formula; system; method; remark; nuclear quadrupole coupling constant C_Q of ¹⁷O [MHz]; ηQ
a-InGaZnO₄ at a low density of 4.75 g/cm³; "O atom (neighbours Ga at 1.88 Å (which has 4 O), In at 2.04 Å (4 O), In at 2.19 Å (4 O); 3.09 Å from the defect) at an O vacancy (charge +2; the missing O was bonded to 1 In, 1 Ga and 1 Zn; nearest metals In at 2.4 Å, Zn at 2.5 Å, Ga at 3.0 Å, Ga at 3.4 Å and Zn at 3.8 Å)"; LAK on r2SCAN geometries; "such values missed their lab check; a learned potential made the glass; includes a lasting rearrangement of the glass"; 4.41; 0.80